Calculated properties

LiBC (P63/mmc) was studied in r2SCAN+rVV10, where its magnetic moment equals 0.00 μB per atom.
Within PBEsol, intermetallic CaMgTl2 (Fm-3m, No. 225) is found to have a magnetic moment of 0.00 μB per atom.
Within r2SCAN+rVV10, cesium thallium telluride (CsTlTe3) (Pmmn, No. 59) is found to have a magnetic moment of 0.00 μB per atom.
Within PBEsol, KZn4SnAs2 (P4/mmm) is found to have a magnetic moment of 0.00 μB per atom.
Within r2SCAN+rVV10, Rb2NbO2N (Cmce) is found to have a magnetic moment of 0.00 μB per atom.
Within PBEsol, PdAs3 (Im-3) is found to have a magnetic moment of 0.00 μB per atom.
Ta2O4IBr (Amm2, No. 38) was studied in r2SCAN+rVV10, where its magnetic moment equals 0.00 μB per atom.
Within r2SCAN+rVV10, CaB2N2H10 (C2, No. 5) is found to have a magnetic moment of 0.00 μB per atom.
Within optB86b-vdW, rubidium gold chloride (RbAuCl3) (C2/m, No. 12) is found to have a magnetic moment of 0.00 μB per atom.
Ba2NbSbO6 (R3, No. 146) was studied in PBE, where its magnetic moment equals 0.00 μB per atom.
Within r2SCAN, calcium titanium nitride (CaTi4N5) (R-3m, No. 166) is found to have a magnetic moment of 0.00 μB per atom.
Within r2SCANh, Ca3AsCl3 (Pm-3m, No. 221) is found to have a magnetic moment of 0.00 μB per atom.
Within optB86b-vdW, SnBrF (P21/m, No. 11) is found to have a magnetic moment of 0.00 μB per atom.
barium nickel hydride (Ba2NiH6) (C2/m, No. 12) was studied in r2SCAN, where its magnetic moment equals 0.00 μB per atom.
Within r2SCAN, lanthanum rhodium beryllium silicide (LaRh6Be3Si) (P-6m2, No. 187) is found to have a magnetic moment of 0.00 μB per atom.
Within r2SCAN+rVV10, lithium tin antimonide (Li4SnSb3) (P4/mmm, No. 123) is found to have a magnetic moment of 0.00 μB per atom.
YbClF (P4/nmm, No. 129) was studied in r2SCAN, where its magnetic moment equals 0.00 μB per atom.
lithium magnesium copper silicide (LiMgCuSi2) (R3m, No. 160) was studied in PBE, where its magnetic moment equals 0.00 μB per atom.
Within r2SCAN, strontium mercury tin oxide (SrHgSn2O6) (R32, No. 155) is found to have a magnetic moment of 0.00 μB per atom.
GeAsTe (P3m1, No. 156) was studied in r2SCAN, where its magnetic moment equals 0.00 μB per atom.
Within r2SCAN+U, lithium iron molybdenum oxide (Li3FeMoO5) (P-1, No. 2) is found to have a magnetic moment of 0.00 μB per atom.
Within r2SCAN, protactinium iron antimonide (PaFeSb) (F-43m, No. 216) is found to have a magnetic moment of 0.00 μB per atom.
Within r2SCAN+rVV10, La2Rh2I (P63/mmc) is found to have a magnetic moment of 0.00 μB per atom.
Within r2SCAN, titanium cadmium nitride (Ti3CdN) (Pm-3m, No. 221) is found to have a magnetic moment of 0.00 μB per atom.
RbTlCl2 (Amm2) was studied in r2SCAN, where its magnetic moment equals 0.00 μB per atom.
TlTaO2I2 (Amm2, No. 38) was studied in r2SCAN+rVV10, where its magnetic moment equals 0.00 μB per atom.
HgZn2 (P6/mmm) was studied in r2SCAN+rVV10, where its magnetic moment equals 0.00 μB per atom.
Within r2SCAN+rVV10, Mg4Be3Si3O13 (P-43n, No. 218) is found to have a magnetic moment of 0.00 μB per atom.
rubidium cadmium arsenide (RbCd4As3) (R-3m, No. 166) was studied in r2SCAN+rVV10, where its magnetic moment equals 0.00 μB per atom.
calcium indium phosphide (Ca3In2P4) (Pnnm, No. 58) was studied in r2SCAN, where its magnetic moment equals 0.00 μB per atom.
BeP2O6 (I41/a, No. 88) was studied in r2SCAN+rVV10, where its magnetic moment equals 0.00 μB per atom.
Within r2SCAN, Th4RhPd (I422) is found to have a magnetic moment of 0.00 μB per atom.